| crystal | space group | system | theory | remark | result |
|---|---|---|---|---|---|
| cubic V4CN3 | Pm-3m, cubic | -1.2% uniaxial strain parallel to [001] | PBEsol | - | volume per atom 8.5 Å³ per atom |
| tetragonal KLaSn2O6 | P4/mmm, tetragonal | (001) in-plane biaxial strain of +1.5% | MACE-MPA-0 (machine-learned potential) | - | volume per atom 14.1 Å³ per atom |
| Li2TaNbO6 | P4/m | - | PW91 | doubtful | hole effective mass (harmonic mean over directions) 1.862 m_e |
| rhombohedral BiSbSTe2 | R3m, rhombohedral | +2% equibiaxial strain in (0001), other strain components zero | PBE+D3(BJ) | - | theoretical band gap 0.54 eV |